- InGaZnO4 (amorphous, low density, 5.53 g/cm³), Ga atom (bonded to 4 O; 3.27 Å from the defect) at an O vacancy holding one H (charge -1; as H on metal; the missing O was bonded to 1 Ga and 3 Zn; nearest metals Zn at 2.0 Å, Ga at 2.2 Å, Zn at 2.5 Å, Zn at 2.5 Å and Zn at 2.7 Å): LAK on r2SCAN geometries (remark: such values missed their lab check; a learned potential made the glass; it may ionize in a larger cell; metals trap two of the electrons, and in HSE06 such forms are almost never as stable as charge +1) quadrupole coupling C_Q of ⁷¹Ga 6.8 MHz